DFT results

DFT (PBEsol) predicts that Nb substituting for Al in zinc aluminate spinel (Fd-3m, No. 227) (sublattice concentration 1/8) has a total spin magnetic moment of the cell of 1.984 μ_B and a largest atomic spin magnetic moment of 1.385 μ_B.